| formula | space group | system | functional | remark | result |
|---|---|---|---|---|---|
| LiGa2SbO6 | R3 | - | r2SCAN, averaged at 300 K | - | mean hole mass 2.81 mₑ |
| hexagonal MgAl2S4 | P6_3mc, #186 | - | r2SCAN+rVV10 | - | density-of-states mass of the electrons 1.44 mₑ; electron mass in the lightest direction 0.36 mₑ; electron mass in the heaviest direction 1.55 mₑ; electrons' distance to the next band at their edge 0.08 eV; density-of-states mass of the holes 5.35 mₑ; hole mass in the lightest direction 1.58 mₑ |
| rhombohedral Pd3AuTl2Se | R-3m, #166 | - | r2SCAN+rVV10 | - | formation energy -0.2 eV/atom |
| monoclinic Sn(NH3)Br2 | Cm, #8 | - | HSE06 hybrid DFT | - | theoretical band gap 3.4 eV |
| rhombohedral Ca2MgWO6 | R3, #146 | - | r2SCAN meta-GGA | - | electronic permittivity 4.07; lowest optical vibration at Γ 67 cm⁻¹; highest vibration at Γ, with the longitudinal shift 850 cm⁻¹; mean frequency of the polar vibrations 106 cm⁻¹ |
| monoclinic KAcO2 | C2/c, #15 | - | r2SCAN meta-GGA | without LO-TO splitting | highest zone-center phonon frequency 459 cm-1 |
| Ca3Sb5AsO18 | P321 | - | r2SCAN meta-GGA | - | density-of-states mass of the electrons 0.38 mₑ; electron mass in the lightest direction 0.39 mₑ; electron mass in the heaviest direction 0.39 mₑ; electrons' distance to the next band at their edge 2.43 eV; density-of-states mass of the holes 18.17 mₑ; hole mass in the lightest direction 5.28 mₑ |
| rhombohedral KYTe2 | R-3m, #166 | - | r2SCAN meta-GGA | - | electronic permittivity 5.90 |
| orthorhombic GaSnO(BO3) | Pmn2_1, #31 | gap: G0W0 | G0W0 from r2SCAN | - | theoretical least direct gap by G0W0, before the exciton 4.91 eV |
| cubic ordered LaAs0.25P0.75 | Pm-3m, #221 | - | DFT (PBEsol) | - | formation energy -1.5 eV/atom |
| monoclinic Na2Mo2O7 | P2_1, #4 | - | r2SCAN+rVV10 | - | change of the mean refractive index with pressure 17.98 10⁻³ per GPa; largest stress-optic coefficient 37.4 per TPa; largest acousto-optic figure of merit for longitudinal sound 67.68 10⁻¹⁵ s³/kg; largest Brillouin figure n⁷p²/ρv 1137.7 10⁻⁹ m² s/kg |
| monoclinic ordered Sn0.5Ge0.5I2 | Pm, #6 | - | a calculation of effective masses (r2SCAN on HSE06+D3's structure, without spin-orbit coupling) | - | distance from the holes' edge to the other spin's 0.00 eV |
| tetragonal Cs2CrSnBr6 | P4/mmm, #123 | - | HSE06 hybrid DFT | - | theoretical band gap 0.2 eV |
| A15 Mo3Sn | - | - | DFT (PBEsol) | - | logarithmic mean energy of the phonons that couple 20.8 meV; London penetration depth without defects 45 nm; coherence length without defects 675 nm; product of λ and the phonons' mean square energy 222 meV² |
| KLi3I4 | I-42m | - | r2SCAN meta-GGA | - | formation energy -1.4 eV/atom |
| trigonal Ti4Hg2ON | P-3m1, #164 | - | DFT (PBEsol) | - | ratio of the highest to the lowest resistivity by direction 2.05; phonon-limited resistivity at 300 K along the best direction 19.82 μΩ cm; resistivity at 300 K of a square wire 8 nm wide 36.5 μΩ cm |
| trigonal PbVO4 | P-3, #147 | - | r2SCAN meta-GGA | - | formation energy -1.9 eV/atom |
| cubic La3PbO | Pm-3m, #221 | - | DFT (PBEsol) | - | volume 25 Å³/atom |
| hexagonal Ti2B2O | P-6m2, #187 | compare: mixture | DFT (PBE) | - | volume in PBE 9.17 Å³ per atom; formation energy in PBE -1.602 eV per atom |
| ThAg2 | P6/mmm | - | DFT (PBEsol) | - | net magnetic moment 0.0 μB/atom |
| Zr2CCl2 | P-3m1 | - | r2SCAN+rVV10 | - | width of the hyperbolic range of photon energy 1.12 eV; chroma C* 21; lightness L* 64; redness a* 13; yellowness b* 17; least plasma energy over polarisations 0.29 eV |
| monoclinic Na3H(OH)2 | C2, #5 | - | r2SCAN meta-GGA | - | hydrostatic piezoelectric coefficient 2.8 pC/N; least principal strain coefficient in a field along the polar axis -10.2 pC/N; largest piezoelectric shear coefficient 27.8 pC/N; largest coupling of a shear thickness vibration 6.4 % |
| cubic CuSeS | P2_13, #198 | wavelength: 633, thickness: 200 | DFT (PBEsol) | - | least plasma energy over polarisations 3.87 eV; reflectance at 633 nm 31 %; plasmonic quality −ε1/ε2 at 633 nm 0.00; lightness L* 68; redness a* -8; yellowness b* -4 |
| tetragonal SrBe2N2 | I4/mcm, #140 | - | r2SCAN+rVV10, averaged at 300 K | - | mean hole mass 2.35 mₑ |
| tetragonal Pt2AlSn2 | P-4m2, #115 | wavelength: 633, thickness: 10 | PBEsol, from the optical spectrum | - | plasma energy of the free electrons 6.01 eV |
| orthorhombic Cs2LiAsO4 | Cmc2_1, #36 | - | r2SCAN, of the electrons alone, at long wavelengths | - | refractive index 1.659; birefringence 0.008 |
| orthorhombic ordered Li2ZnTe1.5Se0.5 | Fmm2, #42 | - | HSE06 hybrid DFT | - | net magnetic moment 0.0 μB/atom |
| rhombohedral RbNF6 | R-3, #148 | - | r2SCAN+rVV10 | - | volume 13 Å³/atom |
| tetragonal Cs3Pb2Br2Cl5 | I4/mmm, #139 | - | HSE06 hybrid DFT | - | theoretical least direct gap 3.06 eV |
| LiTiNSe | Pmmn | - | r2SCAN+rVV10 | - | density 4.30 g/cm³; energy above competing phases -22 meV/atom |
| tetragonal Y2GaS2 | P4/nmm, #129 | - | r2SCAN+rVV10 | - | width of the hyperbolic range of photon energy 0.98 eV; chroma C* 22; lightness L* 69; redness a* 16; yellowness b* 16; least plasma energy over polarisations 1.57 eV |
| rhombohedral MgTl | R-3m, #166 | - | PBEsol, quasi-harmonic to first order | - | mean linear thermal expansion at 300 K by PBEsol 29.2 10⁻⁶/K; mean Grüneisen parameter at 300 K by PBEsol 1.99 |